First-principles data

Si_Cu in a-Cu50Ta50, averaged over sites
functional: PBEsol on r2SCAN geometries
remark: not checked against measurements; a learned potential made the glass; only 2 sites gave a value; sites were chosen for an easy hop of the host's atom
binding energy to a neighbouring Cu vacancy (positive if they attract): 0.23 eV
barrier to hop into a neighbouring Cu vacancy: 0.83 eV